Si, Bi_Si-Bi_Si associate, charge 0, atom: Bi with 6 Si at 2.59 to 3.16 Å and 1 Bi at 3.19 Å, part of the defect | PBEsol ΔSCF on r2SCAN geometries (remark: such values missed their lab check, which had only other elements; one k-point can split like atoms by about 0.3 eV; the frozen core may make Bi's shifts too large) | core-level Bi 4f binding-energy shift (relative to Bi on Si's site at charge +1): -0.79 eV
diamond-cubic Ge (Fd-3m), Bi on Ge's site next to Sn on Ge's site, at the measured lattice, charge +1, atom: Bi with 3 Ge at 2.67 to 2.68 Å and 1 Sn at 2.81 Å, part of the defect | PBEsol ΔSCF on r2SCAN geometries (remark: such values missed their lab check, which had only other elements; one k-point can split like atoms by about 0.3 eV; the frozen core may make Bi's shifts too large) | core-level Bi 4f binding-energy shift (relative to Bi on Ge's site at charge +1): -0.08 eV